Simulation summary

TASK on r2SCAN geometries run on P63mc phase of ZnO incorporating 2.6×10²¹ Hf atoms per cm³ in place of 6.25% of its Zn atoms, periodic charge-neutral doping, pristine r2SCAN lattice constants, SOC not included (remark: the same calculation in HSE06 missed its lab check) finished: calculated energy gap change due to doping, between the band edges of host character = -0.372 eV
LAK on r2SCAN geometries run on Si-doped InAs (F-43m, 6.25% of In sites substituted, 1.1×10²¹ cm⁻³), ordered doping with neutral centers, lattice parameters constrained to undoped r2SCAN+rVV10 values, excluding spin-orbit coupling (remark: the same calculation in HSE06 missed its lab check) finished: calculated energy gap change due to doping, between the band edges of host character = -0.123 eV
LAK on r2SCAN geometries run on N-doped Si3Ge (P-4m2, 1.5×10²¹ cm⁻³, 4.17% of Si sites substituted), ordered alloy, periodic array of neutral dopants, site beside 4 Si, at the undoped r2SCAN lattice, site symmetry m, no spin-orbit coupling (remark: not checked against measurements; another form is close in energy, and other methods may prefer it; other states lie between the host-like edges) finished: calculated energy gap change due to doping, between the band edges of host character = 0.061 eV
TASK on r2SCAN geometries run on heavily boron-doped β-Ga2O3 (C2/m) with dopants occupying 8.33% of the gallium sites (3.2×10²¹ atoms/cm³), ordered array of neutral impurities, 4 nearest-neighbor O, pure host's r2SCAN lattice, spin-orbit coupling neglected (remark: the same calculation in HSE06 missed its lab check; other states lie between the host-like edges) finished: calculated energy gap change due to doping, between the band edges of host character = 0.172 eV
r²SCAN run on InGaZnO4 (R3m) doped with hafnium to 7.7×10²⁰ atoms/cm³ (6.25% of the gallium sites), layered Ga/Zn ordering, periodically repeated neutral impurities, r2SCAN lattice of the pure host crystal, spin-orbit coupling not included (remark: the same calculation in HSE06 missed its lab check) finished: calculated energy gap change due to doping, between the band edges of host character = 0.047 eV
HSE06 on r2SCAN geometries run on F-43m SiGe containing 8.7×10²⁰ cm⁻³ of B_Ge defects (3.7% of Ge sites), ordered alloy, periodic dopants in charge state q = 0, undoped lattice parameters from r2SCAN, w/o SOC (remark: this method missed its lab check) finished: calculated energy gap change due to doping, between the band edges of host character = -0.059 eV
TASK on r2SCAN geometries run on P42/mnm SnO2 with [Si_Sn] = 1.7×10²¹ cm⁻³ (6.25% of Sn sites), periodic charge-neutral doping, pristine r2SCAN lattice constants, SOC not included (remark: the same calculation in HSE06 missed its lab check) finished: calculated energy gap change due to doping, between the band edges of host character = -0.275 eV
LAK on r2SCAN geometries run on P-4m2 Si3Ge with 3.8×10²⁰ C atoms/cm³ occupying 3.12% of the Ge positions, ordered alloy, periodic dopants in charge state q = 0, undoped lattice parameters from r2SCAN, w/o SOC (remark: the same calculation in HSE06 missed its lab check) finished: calculated energy gap change due to doping, between the band edges of host character = -0.021 eV
r²SCAN run on β-phase Ga2O3 (C2/m) doped on Ga sites to Al/(Al + Ga) = 1.67 at.% (6.3×10²⁰ Al atoms/cm³), periodic supercell, dopant charge state q = 0, site next to 6 O, undoped r2SCAN cell parameters, site point group m, SOC not included (remark: the same calculation in HSE06 missed its lab check; another form is close in energy, and other methods may prefer it) finished: calculated energy gap change due to doping, between the band edges of host character = 0.010 eV
HSE06 on r2SCAN geometries run on P63mc phase of ZnO incorporating 1.2×10²¹ Lu atoms per cm³ in place of 2.78% of its Zn atoms, periodic charge-neutral doping, pristine r2SCAN lattice constants, SOC not included (remark: this method missed its lab check) finished: calculated energy gap change due to doping, between the band edges of host character = -0.092 eV
HSE06 on r2SCAN geometries run on P63mc phase of ZnO incorporating 2.6×10²¹ In atoms per cm³ in place of 6.25% of its Zn atoms, periodic charge-neutral doping, pristine r2SCAN lattice constants, SOC not included (remark: this method missed its lab check) finished: calculated energy gap change due to doping, between the band edges of host character = -0.521 eV
HSE06 on r2SCAN geometries run on Zr-substituted InGaZnO4 (R3m, 25% of the Ga sublattice, 3.1×10²¹ cm⁻³), layered Ga/Zn ordering, periodically repeated neutral impurities, r2SCAN lattice of the pure host crystal, spin-orbit coupling not included (remark: this method missed its lab check) finished: calculated energy gap change due to doping, between the band edges of host character = -0.055 eV
HSE06 on r2SCAN geometries run on Ge (Fd-3m) with Ga on 1.85% of the Ge sites (8.1×10²⁰ cm⁻³), periodic array of neutral dopants, at the undoped r2SCAN lattice, no spin-orbit coupling, conduction band edge taken at L (remark: this method missed its lab check; the band edge that is followed isn't the host's outermost in this method) finished: calculated energy gap change due to doping, between the band edges of host character = -0.069 eV
TASK on r2SCAN+rVV10 geometries run on Nb-substituted 2H-MoTe2 (P63/mmc, 12.5% of the Mo sublattice, 1.6×10²¹ dopants/cm³), ordered uncharged dopants in a bulk layered crystal, r2SCAN+rVV10-optimized lattice of the undoped material, spin-orbit effects ignored (remark: the same calculation in HSE06 missed its lab check) finished: calculated energy gap change due to doping, between the band edges of host character = -0.072 eV
LAK on r2SCAN geometries run on 1.3×10²¹ cm⁻³ As-doped SiC (polytype 4H, P63mc, C-site dopant fraction 2.78%), r2SCAN cell dimensions of the dopant-free crystal, periodic neutral dopants, h site 4-fold coordinated by Si, local point group 3m, spin-orbit effects excluded (remark: the same calculation in HSE06 missed its lab check; another form is close in energy, and other methods may prefer it) finished: calculated energy gap change due to doping, between the band edges of host character = -0.285 eV
TASK on r2SCAN geometries run on heavily tin-doped 3C-SiC (F-43m) with 1.56% carbon-site substitution (7.6×10²⁰ cm⁻³), periodic charge-neutral doping, pristine r2SCAN lattice constants, SOC not included (remark: the same calculation in HSE06 missed its lab check; other states lie between the host-like edges) finished: calculated energy gap change due to doping, between the band edges of host character = 0.111 eV
TASK on r2SCAN geometries run on GaAs (F-43m) with Si on 3.12% of the As sites (6.9×10²⁰ cm⁻³), periodic array of neutral dopants, at the undoped r2SCAN lattice, no spin-orbit coupling (remark: the same calculation in HSE06 missed its lab check) finished: calculated energy gap change due to doping, between the band edges of host character = -0.029 eV
LAK on r2SCAN geometries run on ZnO (P63mc) with Y on 2.78% of the Zn sites (1.2×10²¹ cm⁻³), periodic array of neutral dopants, at the undoped r2SCAN lattice, no spin-orbit coupling (remark: the same calculation in HSE06 missed its lab check) finished: calculated energy gap change due to doping, between the band edges of host character = 0.047 eV
LAK on r2SCAN geometries run on F-43m SiGe containing 7.3×10²⁰ cm⁻³ of Ga_Si defects (3.12% of Si sites), ordered alloy, periodic dopants in charge state q = 0, undoped lattice parameters from r2SCAN, w/o SOC (remark: the same calculation in HSE06 missed its lab check) finished: calculated energy gap change due to doping, between the band edges of host character = -0.066 eV
r²SCAN run on As-doped Si3Ge (P-4m2, 1.5×10²¹ cm⁻³, 4.17% of Si sites substituted), ordered alloy, periodic array of neutral dopants, site beside 2 Si and 2 Ge, at the undoped r2SCAN lattice, site symmetry mm2, no spin-orbit coupling (remark: the same calculation in HSE06 missed its lab check; another form is close in energy, and other methods may prefer it) finished: calculated energy gap change due to doping, between the band edges of host character = 0.034 eV
r²SCAN run on Y-substituted In2O3 (Ia-3, 6.25% of the In sublattice, dopant concentration 1.9×10²¹ cm⁻³), periodic neutral impurity centers of point group 2, first coordination shell of 6 O, pristine r2SCAN lattice vectors, non-SOC calculation (remark: the same calculation in HSE06 missed its lab check; another form is close in energy, and other methods may prefer it) finished: calculated energy gap change due to doping, between the band edges of host character = 0.237 eV
r²SCAN run on heavily phosphorus-doped 3C-SiC (F-43m) with 0.926% carbon-site substitution (4.5×10²⁰ cm⁻³), periodic charge-neutral doping, pristine r2SCAN lattice constants, SOC not included (remark: the same calculation in HSE06 missed its lab check) finished: calculated energy gap change due to doping, between the band edges of host character = -0.033 eV
r2SCAN on r2SCAN+rVV10 geometries run on 2H-phase MoS2 (P63/mmc) with 2% Ta-for-Mo substitution (dopant concentration 3.7×10²⁰ cm⁻³), ordered uncharged dopants in a bulk layered crystal, r2SCAN+rVV10-optimized lattice of the undoped material, spin-orbit effects ignored (remark: the same calculation in HSE06 missed its lab check) finished: calculated energy gap change due to doping, between the band edges of host character = -0.024 eV
r²SCAN run on Si3Ge (P-4m2) doped with 1.9×10²⁰ cm⁻³ phosphorus (1.56% of the Ge sites), ordered alloy, periodic dopants in charge state q = 0, undoped lattice parameters from r2SCAN, w/o SOC (remark: the same calculation in HSE06 missed its lab check) finished: calculated energy gap change due to doping, between the band edges of host character = -0.020 eV
TASK on r2SCAN geometries run on diamond-structure Si (Fd-3m) in which Sb replaces 1.85% of the atoms (N_Sb = 9.2×10²⁰ cm⁻³), periodic charge-neutral doping, pristine r2SCAN lattice constants, SOC not included (remark: the same calculation in HSE06 missed its lab check) finished: calculated energy gap change due to doping, between the band edges of host character = -0.033 eV
r²SCAN run on Se-doped InP (F-43m, 6.25% of P sites substituted, 1.2×10²¹ cm⁻³), ordered doping with neutral centers, lattice parameters constrained to undoped r2SCAN+rVV10 values, excluding spin-orbit coupling (remark: the same calculation in HSE06 missed its lab check) finished: calculated energy gap change due to doping, between the band edges of host character = -0.032 eV
HSE06 on r2SCAN geometries run on F-43m InAs containing 6.6×10²⁰ cm⁻³ of S_As defects (3.7% of As sites), ordered doping with neutral centers, lattice parameters constrained to undoped r2SCAN+rVV10 values, excluding spin-orbit coupling (remark: this method missed its lab check) finished: calculated energy gap change due to doping, between the band edges of host character = -0.088 eV
r²SCAN run on In2O3 (Ia-3) with Zr on 3.12% of the In sites (9.5×10²⁰ cm⁻³), periodic array of neutral dopants, site beside 6 O, at the undoped r2SCAN lattice, site symmetry 2, no spin-orbit coupling (remark: the same calculation in HSE06 missed its lab check; another form is close in energy, and other methods may prefer it) finished: calculated energy gap change due to doping, between the band edges of host character = 0.100 eV
HSE06 on r2SCAN geometries run on P-4m2 Si3Ge with 3.8×10²⁰ Sn atoms/cm³ occupying 3.12% of the Ge positions, ordered alloy, periodic dopants in charge state q = 0, undoped lattice parameters from r2SCAN, w/o SOC (remark: this method missed its lab check) finished: calculated energy gap change due to doping, between the band edges of host character = -0.021 eV
LAK on r2SCAN geometries run on P63mc phase of GaN incorporating 2.7×10²¹ O atoms per cm³ in place of 6.25% of its N atoms, periodic charge-neutral doping, pristine r2SCAN lattice constants, SOC not included (remark: the same calculation in HSE06 missed its lab check) finished: calculated energy gap change due to doping, between the band edges of host character = -0.348 eV
HSE06 on r2SCAN geometries run on Si3Ge (P-4m2) with Sb on 3.12% of the Ge sites (3.8×10²⁰ cm⁻³), ordered alloy, periodic array of neutral dopants, at the undoped r2SCAN lattice, no spin-orbit coupling (remark: this method missed its lab check) finished: calculated energy gap change due to doping, between the band edges of host character = -0.068 eV
r²SCAN run on SiGe (F-43m) with In on 3.12% of the Si sites (7.3×10²⁰ cm⁻³), ordered alloy, periodic array of neutral dopants, at the undoped r2SCAN lattice, no spin-orbit coupling (remark: the same calculation in HSE06 missed its lab check) finished: calculated energy gap change due to doping, between the band edges of host character = -0.113 eV